Computed values

According to r2SCAN, CrNb$_5$ in Cmmm, #65 (-3.6% (010) biaxial strain) has a lowest optical phonon at the zone centre (negative if imaginary) of 115.4 cm⁻¹.
At the PBEsol level, Ba2CuAgCd2S5 in Cm shows a lowest optical phonon at the zone centre (negative if imaginary) of 41.37 cm⁻¹.
According to PBEsol, W$_2$TiC$_2$ in Immm, #71 (at the lattice parameters of TiNb$_2$C$_2$) has a lowest optical phonon at the zone centre (negative if imaginary) of 140.5 cm⁻¹.
According to PBEsol, CsRb2KS2 in P-4m2 (+2.4% uniaxial strain parallel to [100]) has a lowest optical phonon at the zone centre (negative if imaginary) of 45.31 cm⁻¹, a mean electronic relative permittivity of 3.346 and a long-wavelength refractive index (mean over directions) of 1.829.
According to PBEsol, In$_4$BAs$_2$PSb$_2$ in Cm, #8 (-1.6% (001) biaxial strain) has a lowest optical phonon at the zone centre (negative if imaginary) of 24.37 cm⁻¹.
According to PET-OMat-S (machine-learned potential), CoMo$_2$Ta$_3$ in P4/mmm, #123 has a lowest optical phonon at the zone centre (negative if imaginary) of 62.39 cm⁻¹.
At the PBEsol level, D022 tantalum trialuminide (-1% (001) biaxial strain) shows a lowest optical phonon at the zone centre (negative if imaginary) of 163.7 cm⁻¹.
At the HSE06 level, CoMnZrGe in F$\bar{4}$3m, #216 (+1.5% (001) biaxial strain) shows a lowest optical phonon at the zone centre (negative if imaginary) of 187.0 cm⁻¹.
At the LDA level, Sn$_3$Si$_2$Ge in Imm2, #44 shows a lowest optical phonon at the zone centre (negative if imaginary) of 63.93 cm⁻¹.
According to PBEsol, ScMg2Sb in P4/mmm has a lowest optical phonon at the zone centre (negative if imaginary) of 131.6 cm⁻¹, a resistivity from phonons at 300 K (in the basal plane) of 18.77 μΩ cm, a resistivity from phonons at 300 K (along c) of 22.05 μΩ cm, an electron-phonon coupling constant λ of 0.442 and an electrons' mean free path at 300 K of 6.056 nm.
At the PBEsol level, Cd$_2$Cs$_2$SSe$_2$ in C2/m, #12 (-2% (100) biaxial strain) shows a lowest optical phonon at the zone centre (negative if imaginary) of 27.87 cm⁻¹.
At the PET-OMat-S (machine-learned potential) level, AgCo$_2$MnN in P4/mmm, #123 shows a lowest optical phonon at the zone centre (negative if imaginary) of 139.6 cm⁻¹.